Simulation summary

Ru_1 on Hf(0001)
functional: DFT-PBEsol
shortest adatom–Hf bond length at the saddle point of the hop with the lowest activation energy: 2.47 Å
saddle-point height over the outermost atom of the clean surface, lowest-energy hopping path: 1.71 Å
unsigned Hirshfeld spin moment of the adatom in the transition state for the easiest hop: 0.00 Bohr magnetons